Relaxed structures from a DFT study of interstitial O at the Ga core of the Lomer edge dislocation in GaAs (F-43m)

They can include metastable forms and reference structures, such as a clean host or a free molecule. Learned potentials proposed many of the starting structures, and made any amorphous part.

The defect in the dipole's cell (As280Ga280O, charge +2), relaxed in r2SCAN:
561
Lattice="19.9079 -20.1493 -2.0116 19.9108 20.1493 1.9971 0 0 16.0337" pbc="T T T"
Ga 9.406 -1.18 -0.056
Ga 11.834 -1.177 -0.063
Ga 19.945 -18.004 -0.011
As 22.039 -16.562 -0.012
As 18.07 -16.514 -0.01
Ga 20.443 -12.255 -0.011
Ga 24.434 -12.278 -0.014
Ga 16.548 -12.151 -0.01
Ga 12.63 -11.987 -0.008
As 26.504 -10.868 -0.015
As 18.534 -10.762 -0.011
As 22.455 -10.816 -0.014
As 10.613 -10.681 -0.008
As 14.64 -10.689 -0.012
Ga 8.634 -6.688 -0.008
Ga 12.604 -6.698 -0.014
Ga 16.527 -6.597 -0.019
Ga 20.398 -6.503 -0.021
Ga 24.389 -6.468 -0.014
Ga 28.473 -6.369 -0.014
Ga 32.582 -6.37 -0.015
As 10.621 -5.374 -0.016
As 14.523 -5.268 -0.038
As 6.729 -5.234 -0.018
As 18.387 -5.077 -0.034
As 22.329 -5.033 -0.014
As 26.362 -4.972 -0.014
As 34.694 -4.971 -0.015
As 30.528 -4.848 -0.014
Ga 5.535 -0.818 -0.017
Ga 15.712 -0.83 -0.008
Ga 19.708 -0.753 -0.009
Ga 1.531 -0.743 -0.005
Ga 23.733 -0.7 -0.011
Ga 37.319 -0.699 -0.017
Ga 27.821 -0.62 -0.013
Ga 33.23 -0.62 -0.015
As 8.826 -2.559 1.915
As 12.473 -2.592 1.869
As 16.195 -2.3 1.94
Ga 8.178 1.962 1.941
Ga 12.898 2.071 1.874
As 19.547 -19.402 1.994
Ga 18.29 -15.1 1.994
Ga 22.255 -15.139 1.993
As 20.326 -13.675 1.993
As 24.341 -13.731 1.992
As 16.474 -13.524 1.995
Ga 14.638 -9.35 1.993
Ga 18.543 -9.374 1.994
Ga 22.466 -9.375 1.991
Ga 26.503 -9.381 1.991
Ga 30.524 -9.384 1.99
Ga 10.617 -9.347 1.998
As 8.606 -8.03 1.993
As 12.63 -8.036 1.99
As 16.587 -7.948 1.994
As 20.483 -7.914 1.99
As 24.467 -7.927 1.991
As 28.512 -7.865 1.99
Ga 10.641 -4.096 2.017
Ga 6.815 -3.889 1.99
Ga 14.459 -3.931 1.964
Ga 18.232 -3.692 1.968
Ga 22.154 -3.607 1.993
Ga 26.231 -3.519 1.991
Ga 34.829 -3.518 1.989
Ga 30.529 -3.357 1.99
As 5.119 -2.215 1.99
As 20.072 -2.162 1.991
As 24.07 -2.119 1.992
As 36.992 -2.117 1.988
As 28.229 -2.021 1.991
As 32.828 -2.022 1.989
Ga 4.048 2.108 1.991
Ga 17.158 2.09 1.987
Ga 21.181 2.144 1.994
Ga 25.123 2.204 1.993
Ga 35.919 2.203 1.987
Ga 28.787 2.682 1.991
Ga 32.254 2.679 1.99
As 10.542 3.225 1.956
As 6.23 3.49 1.994
As 14.958 3.468 2.002
As 19.075 3.58 1.998
As 23.058 3.635 1.994
As 26.763 3.931 1.992
As 34.278 3.929 1.99
As 30.521 4.276 1.991
Ga 12.626 7.745 1.991
Ga 8.593 7.754 1.99
Ga 16.701 7.87 1.996
Ga 20.695 7.898 1.995
Ga 24.59 8.003 1.992
Ga 28.507 8.164 1.991
As 10.613 9.263 1.995
As 14.627 9.276 1.996
As 18.683 9.335 1.996
As 22.606 9.394 1.993
As 26.5 9.466 1.99
Ga 24.636 13.578 1.992
Ga 16.762 13.683 1.996
Ga 20.766 13.669 1.994
As 18.823 15.122 1.994
As 22.784 15.108 1.99
Ga 19.945 -18.004 4
As 22.039 -16.561 3.998
As 18.069 -16.513 3.998
Ga 20.444 -12.255 3.998
Ga 24.434 -12.278 3.998
Ga 16.548 -12.151 4
Ga 12.632 -11.987 4.001
As 26.505 -10.868 3.997
As 18.535 -10.763 3.999
As 22.456 -10.816 3.997
As 10.614 -10.684 4.002
As 14.64 -10.687 4
Ga 8.619 -6.707 4.003
Ga 12.63 -6.715 4.001
Ga 16.526 -6.586 4
Ga 20.395 -6.501 3.998
Ga 24.39 -6.47 3.996
Ga 28.474 -6.37 3.995
Ga 32.583 -6.37 3.994
As 10.628 -5.418 4.001
As 6.731 -5.232 4.003
As 14.521 -5.245 4.001
As 18.387 -5.067 3.998
As 22.331 -5.036 3.997
As 26.363 -4.972 3.996
As 34.695 -4.971 3.993
As 30.528 -4.849 3.994
Ga 12.54 -1.568 4
Ga 8.815 -1.442 4.002
Ga 15.926 -1.033 4
Ga 5.479 -0.832 4.004
Ga 19.717 -0.761 3.998
Ga 1.521 -0.748 4.005
Ga 23.736 -0.703 3.997
Ga 37.317 -0.7 3.992
Ga 27.822 -0.621 3.995
Ga 33.229 -0.62 3.993
O 14.128 -0.409 3.997
As 7.713 0.636 4.003
As 3.652 0.717 4.005
As 17.567 0.698 3.998
As 21.59 0.744 3.998
As 25.623 0.818 3.997
As 35.426 0.818 3.992
As 12.713 0.852 4.001
As 29.279 1.346 3.995
As 31.764 1.343 3.994
Ga 10.585 4.717 4.001
Ga 6.397 4.93 4.003
Ga 14.806 4.925 4
Ga 18.87 5.01 3.999
Ga 22.842 5.051 3.998
Ga 26.673 5.303 3.996
Ga 34.37 5.3 3.993
Ga 30.523 5.574 3.995
As 12.64 6.242 4.001
As 8.558 6.256 4.002
As 16.78 6.412 4
As 20.804 6.473 3.998
As 24.658 6.628 3.996
As 28.511 6.833 3.995
As 32.534 6.832 3.993
Ga 14.638 10.766 4.001
Ga 18.681 10.781 4
Ga 22.605 10.785 3.997
Ga 26.509 10.805 3.995
As 16.677 12.223 4
As 20.668 12.247 3.998
As 24.563 12.213 3.996
As 12.631 12.284 4.001
Ga 22.97 16.513 3.995
Ga 19.007 16.55 3.999
As 21.093 18.001 3.996
As 19.551 -19.403 6.003
Ga 18.29 -15.1 6.003
Ga 22.255 -15.139 6.004
As 20.326 -13.675 6.003
As 24.34 -13.729 6.003
As 16.474 -13.524 6.004
Ga 14.638 -9.35 6.007
Ga 18.543 -9.374 6.004
Ga 22.466 -9.375 6.002
Ga 26.503 -9.38 6.003
Ga 30.525 -9.384 6.002
Ga 10.617 -9.347 6.006
As 8.606 -8.03 6.012
As 12.63 -8.036 6.011
As 16.587 -7.948 6.006
As 20.483 -7.914 6.006
As 24.467 -7.926 6.002
As 28.513 -7.865 6
Ga 10.642 -4.094 5.985
Ga 6.815 -3.89 6.015
Ga 14.459 -3.931 6.037
Ga 18.233 -3.692 6.029
Ga 22.154 -3.606 6.001
Ga 26.231 -3.519 6
Ga 34.83 -3.518 5.998
Ga 30.53 -3.356 5.999
As 5.12 -2.215 6.018
As 20.072 -2.161 6.005
As 24.07 -2.118 6.002
As 36.992 -2.117 5.996
As 28.229 -2.021 6
As 32.829 -2.021 5.998
Ga 4.048 2.109 6.019
Ga 17.159 2.09 6.01
Ga 21.182 2.144 6.001
Ga 25.123 2.204 6.001
Ga 35.92 2.204 5.996
Ga 28.787 2.682 5.999
Ga 32.255 2.679 5.998
As 10.543 3.225 6.046
As 6.23 3.491 6.012
As 14.959 3.468 5.999
As 19.076 3.58 6
As 23.059 3.635 6.001
As 26.763 3.932 6
As 34.278 3.929 5.998
As 30.522 4.277 5.999
Ga 12.626 7.744 6.011
Ga 8.593 7.754 6.014
Ga 16.701 7.87 6.003
Ga 20.695 7.897 6.002
Ga 24.59 8.002 6
Ga 28.507 8.163 6
As 10.613 9.263 6.008
As 14.627 9.276 6.005
As 18.683 9.335 6.003
As 22.605 9.392 6.001
As 26.5 9.465 6
Ga 24.633 13.576 6.001
Ga 16.762 13.682 6.004
Ga 20.766 13.667 6.003
As 18.823 15.122 6.003
As 22.784 15.108 6.002
As 8.826 -2.56 6.088
As 12.474 -2.59 6.132
As 16.195 -2.301 6.06
Ga 8.178 1.962 6.065
Ga 12.899 2.071 6.128
Ga 19.948 -18.004 8.007
As 22.042 -16.564 8.006
As 18.071 -16.514 8.006
Ga 20.443 -12.254 8.007
Ga 24.434 -12.277 8.008
Ga 16.548 -12.151 8.01
Ga 12.631 -11.987 8.01
As 26.504 -10.865 8.009
As 18.534 -10.762 8.009
As 22.455 -10.815 8.008
As 10.614 -10.681 8.012
As 14.64 -10.689 8.012
Ga 8.634 -6.688 8.013
Ga 12.604 -6.699 8.016
Ga 16.526 -6.597 8.019
Ga 20.398 -6.503 8.017
Ga 24.387 -6.466 8.005
Ga 28.473 -6.368 8.004
Ga 32.583 -6.369 8.003
As 10.622 -5.373 8.019
As 14.523 -5.268 8.039
As 6.729 -5.234 8.023
As 18.386 -5.077 8.032
As 22.328 -5.032 8.008
As 26.362 -4.971 8.004
As 34.695 -4.971 8.002
As 30.528 -4.848 8.003
Ga 5.535 -0.818 8.024
Ga 15.712 -0.83 8.007
Ga 19.708 -0.753 8.006
Ga 1.532 -0.743 8.015
Ga 23.733 -0.7 8.005
Ga 37.319 -0.699 8.001
Ga 27.821 -0.62 8.004
Ga 33.23 -0.62 8.002
As 7.733 0.546 8.028
As 13.493 0.557 7.997
As 3.671 0.701 8.016
As 17.565 0.697 8.009
As 21.588 0.746 8.005
As 25.623 0.818 8.005
As 35.427 0.817 8
As 29.279 1.346 8.003
As 31.764 1.342 8.002
Ga 6.396 4.932 8.023
Ga 14.82 4.921 8.011
Ga 18.875 5.007 8.005
Ga 22.845 5.051 8.006
Ga 26.674 5.303 8.004
Ga 34.37 5.3 8.002
Ga 30.523 5.574 8.003
As 12.647 6.239 8.016
As 8.557 6.26 8.026
As 16.786 6.414 8.006
As 20.806 6.473 8.005
As 24.66 6.628 8.005
As 28.512 6.833 8.004
As 32.534 6.832 8.002
Ga 14.64 10.766 8.01
Ga 18.682 10.78 8.008
Ga 22.605 10.784 8.005
Ga 26.509 10.805 8.006
As 16.678 12.224 8.009
As 20.668 12.247 8.007
As 24.563 12.212 8.005
As 12.631 12.284 8.01
Ga 22.97 16.513 8.009
Ga 19.008 16.55 8.008
As 21.093 18.001 8.008
Ga 9.405 -1.181 8.06
Ga 11.834 -1.178 8.066
Ga 10.583 4.72 8.058
As 19.553 -19.404 10.011
Ga 18.291 -15.101 10.011
Ga 22.259 -15.141 10.009
As 20.329 -13.678 10.009
As 24.346 -13.734 10.008
As 16.475 -13.527 10.013
Ga 18.541 -9.376 10.016
Ga 22.465 -9.374 10.014
Ga 26.498 -9.373 10.008
Ga 30.526 -9.382 10.007
Ga 10.613 -9.344 10.018
Ga 14.63 -9.346 10.015
As 8.608 -8.022 10.018
As 12.623 -8.031 10.02
As 16.585 -7.953 10.023
As 20.481 -7.916 10.02
As 24.463 -7.922 10.01
As 28.512 -7.863 10.008
Ga 10.62 -4.025 10.018
Ga 6.839 -3.857 10.018
Ga 14.401 -3.868 10.017
Ga 18.176 -3.635 10.013
Ga 22.14 -3.6 10.01
Ga 26.225 -3.517 10.008
Ga 34.829 -3.517 10.006
Ga 30.527 -3.355 10.007
As 8.794 -2.511 10.019
As 12.449 -2.515 10.02
As 5.115 -2.213 10.022
As 16.118 -2.217 10.015
As 20.054 -2.151 10.012
As 24.061 -2.117 10.01
As 36.991 -2.116 10.005
As 28.225 -2.021 10.008
As 32.828 -2.021 10.006
Ga 8.189 1.94 10.031
Ga 13.051 1.93 10.02
Ga 4.053 2.106 10.021
Ga 17.178 2.103 10.015
Ga 21.19 2.145 10.01
Ga 25.127 2.204 10.01
Ga 35.921 2.203 10.004
Ga 28.789 2.682 10.008
Ga 32.255 2.678 10.006
As 10.611 3.133 10.016
As 6.239 3.479 10.018
As 14.99 3.478 10.014
As 19.095 3.586 10.011
As 23.065 3.636 10.01
As 26.766 3.932 10.008
As 34.279 3.928 10.006
As 30.524 4.277 10.007
Ga 12.632 7.743 10.019
Ga 8.592 7.756 10.028
Ga 16.704 7.87 10.012
Ga 20.697 7.897 10.01
Ga 24.591 8.003 10.01
Ga 28.507 8.164 10.008
As 10.615 9.262 10.017
As 14.631 9.277 10.015
As 18.685 9.335 10.012
As 22.607 9.394 10.01
As 26.5 9.466 10.011
Ga 24.635 13.577 10.01
Ga 16.763 13.683 10.013
Ga 20.767 13.668 10.012
As 18.823 15.123 10.012
As 22.784 15.108 10.014
Ga 19.948 -18.004 12.014
As 22.042 -16.564 12.013
As 18.071 -16.515 12.015
Ga 20.445 -12.259 12.014
Ga 24.436 -12.28 12.01
Ga 16.546 -12.153 12.016
Ga 12.629 -11.989 12.018
As 26.504 -10.865 12.007
As 18.535 -10.77 12.016
As 22.457 -10.82 12.013
As 10.612 -10.685 12.019
As 14.637 -10.691 12.017
Ga 8.633 -6.676 12.019
Ga 12.601 -6.681 12.018
Ga 16.505 -6.572 12.017
Ga 20.378 -6.484 12.015
Ga 24.382 -6.464 12.013
Ga 28.471 -6.367 12.011
Ga 32.583 -6.368 12.01
As 10.619 -5.363 12.018
As 6.73 -5.222 12.019
As 14.506 -5.231 12.017
As 18.36 -5.045 12.015
As 22.321 -5.028 12.014
As 26.358 -4.97 12.012
As 34.695 -4.971 12.01
As 30.526 -4.847 12.011
Ga 9.403 -1.223 12.018
Ga 11.837 -1.228 12.018
Ga 5.549 -0.812 12.021
Ga 15.684 -0.819 12.017
Ga 1.535 -0.742 12.022
Ga 19.697 -0.744 12.015
Ga 23.731 -0.699 12.014
Ga 37.32 -0.698 12.009
Ga 27.821 -0.62 12.012
Ga 33.23 -0.62 12.01
As 7.752 0.539 12.02
As 13.482 0.537 12.018
As 3.675 0.699 12.022
As 17.556 0.696 12.015
As 21.586 0.746 12.014
As 25.622 0.818 12.014
As 35.428 0.817 12.008
As 29.279 1.346 12.012
As 31.765 1.342 12.011
Ga 10.612 4.663 12.018
Ga 6.405 4.927 12.02
Ga 14.824 4.927 12.017
Ga 18.88 5.01 12.016
Ga 22.847 5.051 12.015
Ga 26.675 5.303 12.012
Ga 34.371 5.299 12.01
Ga 30.523 5.574 12.011
As 8.578 6.235 12.019
As 12.649 6.23 12.018
As 16.792 6.416 12.017
As 20.81 6.476 12.015
As 24.661 6.629 12.014
As 28.513 6.832 12.012
As 32.534 6.831 12.01
Ga 14.642 10.768 12.018
Ga 18.683 10.78 12.017
Ga 22.607 10.786 12.014
Ga 26.512 10.811 12.014
As 16.679 12.225 12.017
As 20.668 12.247 12.016
As 24.563 12.214 12.016
As 12.632 12.286 12.018
Ga 22.973 16.521 12.017
Ga 19.007 16.553 12.016
As 21.091 18.002 12.016
As 19.551 -19.403 14.019
Ga 18.29 -15.101 14.019
Ga 22.256 -15.14 14.016
As 20.326 -13.677 14.019
As 24.341 -13.731 14.015
As 16.474 -13.526 14.021
Ga 18.541 -9.377 14.015
Ga 22.466 -9.375 14.013
Ga 26.502 -9.38 14.013
Ga 30.525 -9.384 14.012
Ga 10.613 -9.344 14.02
Ga 14.63 -9.346 14.018
As 8.607 -8.022 14.02
As 12.623 -8.031 14.015
As 16.586 -7.954 14.01
As 20.482 -7.917 14.01
As 24.466 -7.925 14.015
As 28.512 -7.864 14.015
Ga 10.62 -4.025 14.019
Ga 6.839 -3.857 14.02
Ga 14.401 -3.868 14.018
Ga 18.176 -3.635 14.018
Ga 22.139 -3.6 14.018
Ga 26.225 -3.517 14.017
Ga 34.828 -3.517 14.014
Ga 30.527 -3.356 14.015
As 8.794 -2.511 14.018
As 12.449 -2.515 14.016
As 5.115 -2.213 14.02
As 16.118 -2.218 14.018
As 20.054 -2.151 14.018
As 24.061 -2.117 14.018
As 36.991 -2.116 14.013
As 28.225 -2.021 14.016
As 32.827 -2.021 14.014
Ga 8.188 1.94 14.009
Ga 13.05 1.931 14.015
Ga 4.052 2.106 14.022
Ga 17.178 2.103 14.016
Ga 21.19 2.145 14.019
Ga 25.127 2.204 14.018
Ga 35.921 2.203 14.013
Ga 28.789 2.682 14.016
Ga 32.255 2.678 14.015
As 10.611 3.133 14.021
As 6.239 3.479 14.021
As 14.99 3.478 14.02
As 19.095 3.586 14.021
As 23.065 3.636 14.019
As 26.766 3.932 14.017
As 34.279 3.928 14.014
As 30.524 4.277 14.016
Ga 12.632 7.743 14.017
Ga 8.591 7.756 14.01
Ga 16.704 7.87 14.021
Ga 20.697 7.897 14.021
Ga 24.592 8.005 14.018
Ga 28.505 8.162 14.017
As 10.616 9.262 14.02
As 14.631 9.277 14.02
As 18.685 9.336 14.022
As 22.606 9.394 14.019
As 26.501 9.468 14.017
Ga 24.642 13.586 14.017
Ga 16.763 13.684 14.021
Ga 20.768 13.67 14.02
As 18.823 15.123 14.02
As 22.784 15.109 14.019
As 7.733 0.546 16.012
As 13.493 0.557 16.038
As 3.67 0.701 16.027
As 17.565 0.697 16.021
As 21.588 0.746 16.024
As 25.623 0.818 16.023
As 35.427 0.817 16.017
As 29.279 1.346 16.02
As 31.764 1.343 16.019
Ga 10.582 4.721 15.979
Ga 6.396 4.931 16.018
Ga 14.82 4.921 16.023
Ga 18.875 5.007 16.026
Ga 22.844 5.051 16.023
Ga 26.674 5.302 16.021
Ga 34.37 5.299 16.019
Ga 30.522 5.574 16.02
As 12.646 6.239 16.02
As 8.557 6.26 16.011
As 16.786 6.414 16.027
As 20.806 6.474 16.026
As 24.659 6.628 16.021
As 28.512 6.832 16.021
As 32.533 6.831 16.019
Ga 14.64 10.766 16.025
Ga 18.682 10.781 16.025
Ga 22.607 10.787 16.022
Ga 26.512 10.811 16.021
As 16.678 12.224 16.025
As 20.668 12.247 16.023
As 24.564 12.215 16.02
As 12.631 12.284 16.026
Ga 22.972 16.522 16.021
Ga 19.007 16.553 16.024
As 21.091 18.002 16.022
